DFT results

When a substitutional beryllium atom (Be(Mo)) in Mo (space group Im-3m, #229) is calculated with DFT (PBEsol) (remark: this method missed its lab check), the change in defect formation energy at -1.5% volumetric strain under hydrostatic deformation is -134 meV, the change in defect formation energy at +1.5% volumetric strain under hydrostatic deformation is 122 meV, the ΔEf at -2% biaxial strain in the (110) plane is -222 meV, the ΔEf at +2% biaxial strain in the (110) plane is 156 meV, the strain-induced shift in formation energy, uniaxial stress along [100], ε = -1% is -48 meV and the strain-induced shift in formation energy, uniaxial stress along [100], ε = +1% is 35 meV. We ran hybrid DFT (HSE06) on hydrogen in an interstitial position (H(i)) in GaSb-I (minimum-energy configuration at every charge state) (remark: not checked against measurements) and found that its ΔEf (q = +1, EF = E_VBM) at a hydrostatic volume change ΔV/V0 = -1.5% is 82 meV, its ΔEf (q = +1, EF = E_VBM) at a hydrostatic volume change ΔV/V0 = +1.5% is -78 meV, its strain-induced change in formation energy of the defect in charge state +1 with the Fermi level at the valence band maximum, most favourable orientation, (001) biaxial strain of -2% is 202 meV, its strain-induced change in formation energy of the defect in charge state +1 with the Fermi level at the valence band maximum, most favourable orientation, (001) biaxial strain of +2% is 17 meV, its strain-induced shift in formation energy for the lowest-energy defect orientation, uniaxial stress along [110], -1% strain, q = +1, EF = E_VBM is 81 meV and its strain-induced shift in formation energy for the lowest-energy defect orientation, uniaxial stress along [110], +1% strain, q = +1, EF = E_VBM is -7 meV. When the hydrogen–hydrogen complex (H(i)–H(i)) in HfO4Si (space group I41/amd, #141) (minimum-energy configuration at every charge state) is calculated with hybrid DFT (HSE06) (remark: the pair may not be bound; not checked against measurements), the ΔEf (q = +2, EF = E_VBM) at a hydrostatic volume change ΔV/V0 = -1.5% is 94 meV, the ΔEf (q = +2, EF = E_VBM) at a hydrostatic volume change ΔV/V0 = +1.5% is -94 meV, the strain-induced shift in formation energy under -2% in-plane biaxial strain on (001), q = +2, EF = E_VBM is 154 meV, the strain-induced shift in formation energy under +2% in-plane biaxial strain on (001), q = +2, EF = E_VBM is -137 meV, the strain-induced shift in formation energy for the lowest-energy defect orientation, uniaxial stress along [100], -1% strain, q = +2, EF = E_VBM is -30 meV and the strain-induced shift in formation energy for the lowest-energy defect orientation, uniaxial stress along [100], +1% strain, q = +2, EF = E_VBM is -107 meV. We ran hybrid DFT (HSE06) on the hydrogen–titanium complex (H(i)–Ti(Hf)) in m-HfO2 (minimum-energy configuration at every charge state) (remark: the supercell may bias an open shell's anisotropy; not checked against measurements) and found that its ΔE^f (q = 0, hydrostatic, ΔV/V0 = -1.5%) is -43 meV, its ΔE^f (q = 0, hydrostatic, ΔV/V0 = +1.5%) is 36 meV, its formation enthalpy change of the defect in charge state 0 with -2% equibiaxial strain in the (001) plane is 7 meV, its formation enthalpy change of the defect in charge state 0 with +2% equibiaxial strain in the (001) plane is -21 meV, its formation energy change ΔE_form of the defect in charge state 0 (uniaxial stress ∥ [100], -1% strain) is 10 meV and its formation energy change ΔE_form of the defect in charge state 0 (uniaxial stress ∥ [100], +1% strain) is -14 meV. We ran hybrid DFT (HSE06) on the iron–aluminum complex (Fe(i)–Al(Si)) in Si-I (minimum-energy configuration at every charge state) and found that its ΔEf (q = +1, EF = E_VBM) at a hydrostatic volume change ΔV/V0 = -1.5% is 106 meV, its ΔEf (q = +1, EF = E_VBM) at a hydrostatic volume change ΔV/V0 = +1.5% is -103 meV, its strain-induced change in formation energy of the defect in charge state +1 with the Fermi level at the valence band maximum, most favourable orientation, (001) biaxial strain of -2% is 257 meV, its strain-induced change in formation energy of the defect in charge state +1 with the Fermi level at the valence band maximum, most favourable orientation, (001) biaxial strain of +2% is -16 meV, its strain-induced shift in formation energy for the lowest-energy defect orientation, uniaxial stress along [110], -1% strain, q = +1, EF = E_VBM is 95 meV and its strain-induced shift in formation energy for the lowest-energy defect orientation, uniaxial stress along [110], +1% strain, q = +1, EF = E_VBM is -17 meV. When the oxygen–fluorine complex (O(i)–F(i)) in 4H-CSi (space group P63mc, #186) (minimum-energy configuration at every charge state) is calculated with hybrid DFT (HSE06) (remark: not checked against measurements), the ΔEf (q = -1, EF = E_VBM) at a hydrostatic volume change ΔV/V0 = -1.5% is 359 meV, the ΔEf (q = -1, EF = E_VBM) at a hydrostatic volume change ΔV/V0 = +1.5% is -349 meV, the strain-induced shift in formation energy under -2% in-plane biaxial strain on (001), q = -1, EF = E_VBM is 325 meV, the strain-induced shift in formation energy under +2% in-plane biaxial strain on (001), q = -1, EF = E_VBM is -488 meV, the strain-induced shift in formation energy for the lowest-energy defect orientation, uniaxial stress along [100], -1% strain, q = -1, EF = E_VBM is -22 meV and the strain-induced shift in formation energy for the lowest-energy defect orientation, uniaxial stress along [100], +1% strain, q = -1, EF = E_VBM is -131 meV. When Si on La's site next to interstitial O in hexagonal La2O3 (space group P-3m1) (in its lowest form at each charge) is calculated with hybrid DFT (HSE06) (remark: the supercell may bias an open shell's anisotropy; not checked against measurements), the ΔEf (q = +2, EF = E_VBM) at a hydrostatic volume change ΔV/V0 = -1.5% is 111 meV, the ΔEf (q = +2, EF = E_VBM) at a hydrostatic volume change ΔV/V0 = +1.5% is -127 meV, the strain-induced shift in formation energy under -2% in-plane biaxial strain on (001), q = +2, EF = E_VBM is -385 meV, the strain-induced shift in formation energy under +2% in-plane biaxial strain on (001), q = +2, EF = E_VBM is 341 meV, the strain-induced shift in formation energy for the lowest-energy defect orientation, uniaxial stress along [100], -1% strain, q = +2, EF = E_VBM is -2 meV and the strain-induced shift in formation energy for the lowest-energy defect orientation, uniaxial stress along [100], +1% strain, q = +2, EF = E_VBM is -9 meV. When yttrium-site hafnium (Hf(Y)) in cubic O3Y2 (minimum-energy configuration at every charge state) is calculated with hybrid DFT (HSE06) (remark: not checked against measurements), the ΔEf (q = +1, EF = E_VBM) at a hydrostatic volume change ΔV/V0 = -1.5% is -110 meV, the ΔEf (q = +1, EF = E_VBM) at a hydrostatic volume change ΔV/V0 = +1.5% is 107 meV, the strain-induced change in formation energy of the defect in charge state +1 with the Fermi level at the valence band maximum, most favourable orientation, (001) biaxial strain of -2% is -122 meV, the strain-induced change in formation energy of the defect in charge state +1 with the Fermi level at the valence band maximum, most favourable orientation, (001) biaxial strain of +2% is 196 meV, the strain-induced shift in formation energy for the lowest-energy defect orientation, uniaxial stress along [110], -1% strain, q = +1, EF = E_VBM is -38 meV and the strain-induced shift in formation energy for the lowest-energy defect orientation, uniaxial stress along [110], +1% strain, q = +1, EF = E_VBM is 21 meV. We ran RPBE on a substitutional copper atom (Cu(Ni)) in fcc Ni (remark: this method missed its lab check) and found that its change in defect formation energy at -1.5% volumetric strain under hydrostatic deformation is 17 meV, its change in defect formation energy at +1.5% volumetric strain under hydrostatic deformation is -17 meV, its ΔEf at -2% biaxial strain in the (111) plane is 32 meV, its ΔEf at +2% biaxial strain in the (111) plane is -33 meV, its strain-induced shift in formation energy, uniaxial stress along [100], ε = -1% is 3 meV and its strain-induced shift in formation energy, uniaxial stress along [100], ε = +1% is -4 meV. When Si on Ga's site next to Zn on Ga's site in InGaZnO4 (space group P2/m) (with its cations ordered, in its lowest form at each charge) is calculated with hybrid DFT (HSE06) (remark: not checked against measurements), the ΔE^f (q = 0, hydrostatic, ΔV/V0 = -1.5%) is 4 meV, the ΔE^f (q = 0, hydrostatic, ΔV/V0 = +1.5%) is -12 meV, the formation enthalpy change of the defect in charge state 0 with -2% equibiaxial strain in the (001) plane is -177 meV, the formation enthalpy change of the defect in charge state 0 with +2% equibiaxial strain in the (001) plane is 122 meV, the formation energy change ΔE_form of the defect in charge state 0 (uniaxial stress ∥ [100], -1% strain) is -35 meV and the formation energy change ΔE_form of the defect in charge state 0 (uniaxial stress ∥ [100], +1% strain) is 33 meV. We ran hybrid DFT (HSE06) on aluminum-site arsenic (As(Al)) in alpha-Al2O3 (minimum-energy configuration at every charge state) (remark: not checked against measurements) and found that its ΔE^f (q = 0, hydrostatic, ΔV/V0 = -1.5%) is 226 meV, its ΔE^f (q = 0, hydrostatic, ΔV/V0 = +1.5%) is -220 meV, its formation enthalpy change of the defect in charge state 0 with -2% equibiaxial strain in the (001) plane is 540 meV, its formation enthalpy change of the defect in charge state 0 with +2% equibiaxial strain in the (001) plane is -557 meV, its formation energy change ΔE_form of the defect in charge state 0 (uniaxial stress ∥ [100], -1% strain) is 93 meV and its formation energy change ΔE_form of the defect in charge state 0 (uniaxial stress ∥ [100], +1% strain) is -102 meV. When tantalum in an interstitial position (Ta(i)) in beta-N4Si3 (minimum-energy configuration at every charge state) is calculated with hybrid DFT (HSE06) (remark: the supercell may bias an open shell's anisotropy; not checked against measurements), the ΔE^f (q = 0, hydrostatic, ΔV/V0 = -1.5%) is 94 meV, the ΔE^f (q = 0, hydrostatic, ΔV/V0 = +1.5%) is -90 meV, the formation enthalpy change of the defect in charge state 0 with -2% equibiaxial strain in the (001) plane is -115 meV, the formation enthalpy change of the defect in charge state 0 with +2% equibiaxial strain in the (001) plane is 147 meV, the formation enthalpy change of the defect in charge state 0 with uniaxial loading along [100] to -1% strain, preferred orientation is -17 meV and the formation enthalpy change of the defect in charge state 0 with uniaxial loading along [100] to +1% strain, preferred orientation is 21 meV. We ran hybrid DFT (HSE06) on aluminum-site gold (Au(Al)) in w-AlN (minimum-energy configuration at every charge state) (remark: not checked against measurements) and found that its ΔE^f (q = 0, hydrostatic, ΔV/V0 = -1.5%) is 182 meV, its ΔE^f (q = 0, hydrostatic, ΔV/V0 = +1.5%) is -178 meV, its formation enthalpy change of the defect in charge state 0 with +2% equibiaxial strain in the (001) plane is -386 meV, its formation enthalpy change of the defect in charge state 0 with uniaxial loading along [100] to -1% strain, preferred orientation is 32 meV and its formation enthalpy change of the defect in charge state 0 with uniaxial loading along [100] to +1% strain, preferred orientation is -118 meV. When interstitial boron (B(i)) in c-BN (minimum-energy configuration at every charge state) is calculated with hybrid DFT (HSE06) (remark: not checked against measurements), the ΔEf (q = +1, EF = E_VBM) at a hydrostatic volume change ΔV/V0 = -1.5% is 419 meV, the ΔEf (q = +1, EF = E_VBM) at a hydrostatic volume change ΔV/V0 = +1.5% is -410 meV, the strain-induced change in formation energy of the defect in charge state +1 with the Fermi level at the valence band maximum, most favourable orientation, (001) biaxial strain of -2% is 492 meV, the strain-induced change in formation energy of the defect in charge state +1 with the Fermi level at the valence band maximum, most favourable orientation, (001) biaxial strain of +2% is -919 meV, the strain-induced shift in formation energy for the lowest-energy defect orientation, uniaxial stress along [110], -1% strain, q = +1, EF = E_VBM is 149 meV and the strain-induced shift in formation energy for the lowest-energy defect orientation, uniaxial stress along [110], +1% strain, q = +1, EF = E_VBM is -253 meV. We ran DFT (PBEsol) on aluminum-site platinum (Pt(Al)) in B2 AlNi (remark: not checked against measurements) and found that its change in defect formation energy at -1.5% volumetric strain under hydrostatic deformation is 42 meV, its change in defect formation energy at +1.5% volumetric strain under hydrostatic deformation is -38 meV, its ΔEf at -2% biaxial strain in the (001) plane is -23 meV, its ΔEf at +2% biaxial strain in the (001) plane is -94 meV, its strain-induced shift in formation energy, uniaxial stress along [100], ε = -1% is 0 meV and its strain-induced shift in formation energy, uniaxial stress along [100], ε = +1% is -11 meV. We ran hybrid DFT (HSE06) on zinc-site ruthenium (Ru(Zn)) in B4 OZn (minimum-energy configuration at every charge state) (remark: not checked against measurements) and found that its ΔE^f (q = 0, hydrostatic, ΔV/V0 = -1.5%) is 89 meV, its ΔE^f (q = 0, hydrostatic, ΔV/V0 = +1.5%) is -86 meV, its formation enthalpy change of the defect in charge state 0 with +2% equibiaxial strain in the (001) plane is -154 meV, its formation enthalpy change of the defect in charge state 0 with uniaxial loading along [100] to -1% strain, preferred orientation is 9 meV and its formation enthalpy change of the defect in charge state 0 with uniaxial loading along [100] to +1% strain, preferred orientation is -36 meV. When silicon-site zinc (Zn(Si)) in alpha-quartz O2Si (space group P3221, #154) (minimum-energy configuration at every charge state) is calculated with hybrid DFT (HSE06) (remark: not checked against measurements), the ΔEf (q = -2, EF = E_VBM) at a hydrostatic volume change ΔV/V0 = -1.5% is 38 meV, the ΔEf (q = -2, EF = E_VBM) at a hydrostatic volume change ΔV/V0 = +1.5% is -41 meV, the strain-induced shift in formation energy under -2% in-plane biaxial strain on (001), q = -2, EF = E_VBM is 123 meV, the strain-induced shift in formation energy under +2% in-plane biaxial strain on (001), q = -2, EF = E_VBM is -161 meV, the strain-induced shift in formation energy for the lowest-energy defect orientation, uniaxial stress along [100], -1% strain, q = -2, EF = E_VBM is 5 meV and the strain-induced shift in formation energy for the lowest-energy defect orientation, uniaxial stress along [100], +1% strain, q = -2, EF = E_VBM is -73 meV. When carbon-site chlorine (Cl(C)) in rocksalt CTa is calculated with DFT (PBEsol) (remark: not checked against measurements), the change in defect formation energy at -1.5% volumetric strain under hydrostatic deformation is 356 meV, the change in defect formation energy at +1.5% volumetric strain under hydrostatic deformation is -355 meV, the ΔEf at -2% biaxial strain in the (001) plane is 814 meV, the ΔEf at +2% biaxial strain in the (001) plane is -772 meV, the strain-induced shift in formation energy, uniaxial stress along [100], ε = -1% is 176 meV and the strain-induced shift in formation energy, uniaxial stress along [100], ε = +1% is -168 meV. When gallium-site scandium (Sc(Ga)) in β-Ga2O3 (space group C2/m, #12) (minimum-energy configuration at every charge state) is calculated with hybrid DFT (HSE06) (remark: not checked against measurements), the ΔE^f (q = 0, hydrostatic, ΔV/V0 = -1.5%) is 105 meV, the ΔE^f (q = 0, hydrostatic, ΔV/V0 = +1.5%) is -102 meV, the formation enthalpy change of the defect in charge state 0 with -2% equibiaxial strain in the (001) plane is 203 meV, the formation enthalpy change of the defect in charge state 0 with +2% equibiaxial strain in the (001) plane is -207 meV, the formation energy change ΔE_form of the defect in charge state 0 (uniaxial stress ∥ [100], -1% strain) is 25 meV and the formation energy change ΔE_form of the defect in charge state 0 (uniaxial stress ∥ [100], +1% strain) is -24 meV. We ran hybrid DFT (HSE06) on the boron–vacancy pair (V(C)–B(C)) in cubic diamond (C) (minimum-energy configuration at every charge state) and found that its ΔEf (q = +1, EF = E_VBM) at a hydrostatic volume change ΔV/V0 = -1.5% is 62 meV, its ΔEf (q = +1, EF = E_VBM) at a hydrostatic volume change ΔV/V0 = +1.5% is -74 meV, its strain-induced change in formation energy of the defect in charge state +1 with the Fermi level at the valence band maximum, most favourable orientation, (001) biaxial strain of -2% is 215 meV, its strain-induced change in formation energy of the defect in charge state +1 with the Fermi level at the valence band maximum, most favourable orientation, (001) biaxial strain of +2% is 13 meV, its strain-induced shift in formation energy for the lowest-energy defect orientation, uniaxial stress along [110], -1% strain, q = +1, EF = E_VBM is 58 meV and its strain-induced shift in formation energy for the lowest-energy defect orientation, uniaxial stress along [110], +1% strain, q = +1, EF = E_VBM is -11 meV. We ran hybrid DFT (HSE06) on the vacancy–nitrogen complex (V(In)–N(O)) in cubic In2O3 (minimum-energy configuration at every charge state) (remark: not checked against measurements) and found that its ΔEf (q = +4, EF = E_VBM) at a hydrostatic volume change ΔV/V0 = -1.5% is 199 meV, its ΔEf (q = +4, EF = E_VBM) at a hydrostatic volume change ΔV/V0 = +1.5% is -222 meV, its strain-induced change in formation energy of the defect in charge state +4 with the Fermi level at the valence band maximum, most favourable orientation, (001) biaxial strain of -2% is 221 meV, its strain-induced change in formation energy of the defect in charge state +4 with the Fermi level at the valence band maximum, most favourable orientation, (001) biaxial strain of +2% is -318 meV, its strain-induced shift in formation energy for the lowest-energy defect orientation, uniaxial stress along [110], -1% strain, q = +4, EF = E_VBM is 6 meV and its strain-induced shift in formation energy for the lowest-energy defect orientation, uniaxial stress along [110], +1% strain, q = +4, EF = E_VBM is -105 meV. We ran DFT (PBEsol) on aluminum-site manganese (Mn(Al)) in CsCl-type AlRu (remark: not checked against measurements) and found that its change in defect formation energy at -1.5% volumetric strain under hydrostatic deformation is -25 meV, its change in defect formation energy at +1.5% volumetric strain under hydrostatic deformation is 25 meV, its ΔEf at -2% biaxial strain in the (001) plane is -37 meV, its ΔEf at +2% biaxial strain in the (001) plane is 37 meV, its strain-induced shift in formation energy, uniaxial stress along [100], ε = -1% is -6 meV and its strain-induced shift in formation energy, uniaxial stress along [100], ε = +1% is 6 meV. We ran hybrid DFT (HSE06) on Cr on Zr's site in monoclinic ZrO2 (space group P21/c) (in its lowest form at each charge) (remark: the supercell may bias an open shell's anisotropy; not checked against measurements) and found that its ΔEf (q = -1, EF = E_VBM) at a hydrostatic volume change ΔV/V0 = -1.5% is -48 meV, its ΔEf (q = -1, EF = E_VBM) at a hydrostatic volume change ΔV/V0 = +1.5% is 69 meV, its strain-induced shift in formation energy under -2% in-plane biaxial strain on (001), q = -1, EF = E_VBM is -112 meV, its strain-induced shift in formation energy under +2% in-plane biaxial strain on (001), q = -1, EF = E_VBM is 139 meV, its strain-induced shift in formation energy for charge state q = -1 with EF at the valence band maximum, uniaxial stress along [100], ε = -1% is 21 meV and its strain-induced shift in formation energy for charge state q = -1 with EF at the valence band maximum, uniaxial stress along [100], ε = +1% is -16 meV. When Pt on Ga's site in wurtzite GaN (space group P63mc) (in its lowest form at each charge) is calculated with hybrid DFT (HSE06) (remark: not checked against measurements), the ΔE^f (q = 0, hydrostatic, ΔV/V0 = -1.5%) is 113 meV, the ΔE^f (q = 0, hydrostatic, ΔV/V0 = +1.5%) is -109 meV, the formation enthalpy change of the defect in charge state 0 with -2% equibiaxial strain in the (001) plane is 192 meV, the formation enthalpy change of the defect in charge state 0 with +2% equibiaxial strain in the (001) plane is -204 meV, the formation enthalpy change of the defect in charge state 0 with uniaxial loading along [100] to -1% strain, preferred orientation is 33 meV and the formation enthalpy change of the defect in charge state 0 with uniaxial loading along [100] to +1% strain, preferred orientation is -36 meV. We ran hybrid DFT (HSE06) on the hydrogen–carbon complex (H(i)–C(O)) in ordered Hf0.5Zr0.5O2 (space group Pc, #7) (ordered alloy, lowest-energy configuration for each charge state) (remark: not checked against measurements) and found that its ΔEf (q = -1, EF = E_VBM) at a hydrostatic volume change ΔV/V0 = -1.5% is 150 meV, its ΔEf (q = -1, EF = E_VBM) at a hydrostatic volume change ΔV/V0 = +1.5% is -138 meV, its strain-induced shift in formation energy under -2% in-plane biaxial strain on (001), q = -1, EF = E_VBM is 203 meV, its strain-induced shift in formation energy under +2% in-plane biaxial strain on (001), q = -1, EF = E_VBM is -172 meV, its strain-induced shift in formation energy for charge state q = -1 with EF at the valence band maximum, uniaxial stress along [100], ε = -1% is 19 meV and its strain-induced shift in formation energy for charge state q = -1 with EF at the valence band maximum, uniaxial stress along [100], ε = +1% is -17 meV. We ran hybrid DFT (HSE06) on Mg on Sn's site in rutile SnO2 (space group P42/mnm) (in its lowest form at each charge) (remark: the supercell may bias an open shell's anisotropy; not checked against measurements) and found that its ΔEf (q = -1, EF = E_VBM) at a hydrostatic volume change ΔV/V0 = -1.5% is 35 meV, its ΔEf (q = -1, EF = E_VBM) at a hydrostatic volume change ΔV/V0 = +1.5% is -45 meV, its strain-induced shift in formation energy under -2% in-plane biaxial strain on (001), q = -1, EF = E_VBM is 100 meV, its strain-induced shift in formation energy under +2% in-plane biaxial strain on (001), q = -1, EF = E_VBM is -130 meV, its strain-induced shift in formation energy for charge state q = -1 with EF at the valence band maximum, uniaxial stress along [100], ε = -1% is 12 meV and its strain-induced shift in formation energy for charge state q = -1 with EF at the valence band maximum, uniaxial stress along [100], ε = +1% is -11 meV. When the antimony–boron complex (Sb(Si)–B(Ge)) in zincblende Si0.5Ge0.5 (space group F-43m, #216) (ordered alloy, lowest-energy configuration for each charge state) is calculated with hybrid DFT (HSE06) (remark: not checked against measurements), the ΔE^f (q = 0, hydrostatic, ΔV/V0 = -1.5%) is -72 meV, the ΔE^f (q = 0, hydrostatic, ΔV/V0 = +1.5%) is 69 meV, the strain-induced change in formation energy of the defect in charge state 0, most favourable orientation, (001) biaxial strain of -2% is -127 meV, the strain-induced change in formation energy of the defect in charge state 0, most favourable orientation, (001) biaxial strain of +2% is 116 meV, the formation enthalpy change of the defect in charge state 0 with uniaxial loading along [110] to -1% strain, preferred orientation is -36 meV and the formation enthalpy change of the defect in charge state 0 with uniaxial loading along [110] to +1% strain, preferred orientation is 23 meV. When scandium-site beryllium (Be(Sc)) in L12 Al3Sc is calculated with DFT (PBEsol) (remark: not checked against measurements), the change in defect formation energy at -1.5% volumetric strain under hydrostatic deformation is -37 meV, the change in defect formation energy at +1.5% volumetric strain under hydrostatic deformation is 32 meV, the formation energy relative to the unstrained crystal at -2% biaxial strain in the (001) plane, most stable orientation is -122 meV, the formation energy relative to the unstrained crystal at +2% biaxial strain in the (001) plane, most stable orientation is 32 meV, the change in defect formation energy at -1% strain under uniaxial stress along [100], most favorable orientation is -22 meV and the change in defect formation energy at +1% strain under uniaxial stress along [100], most favorable orientation is 3 meV. When zirconium-site yttrium (Y(Zr)) in zircon (O4SiZr) (minimum-energy configuration at every charge state) is calculated with hybrid DFT (HSE06) (remark: not checked against measurements), the ΔEf (q = -1, EF = E_VBM) at a hydrostatic volume change ΔV/V0 = -1.5% is 182 meV, the ΔEf (q = -1, EF = E_VBM) at a hydrostatic volume change ΔV/V0 = +1.5% is -181 meV, the strain-induced shift in formation energy under -2% in-plane biaxial strain on (001), q = -1, EF = E_VBM is 326 meV, the strain-induced shift in formation energy under +2% in-plane biaxial strain on (001), q = -1, EF = E_VBM is -297 meV, the strain-induced shift in formation energy for the lowest-energy defect orientation, uniaxial stress along [100], -1% strain, q = -1, EF = E_VBM is 75 meV and the strain-induced shift in formation energy for the lowest-energy defect orientation, uniaxial stress along [100], +1% strain, q = -1, EF = E_VBM is -73 meV.